Computed values

crystal & system & method & remark & E$_{seg}$,min (from a bulk Cu substitutional site, negative if bound) [eV] \\
\hline
Pb at the Σ5 (310)[001] symmetric tilt grain boundary in fcc Cu & one solute atom per 0.81 nm² & r²SCAN & this method missed its lab check & -1.39 \\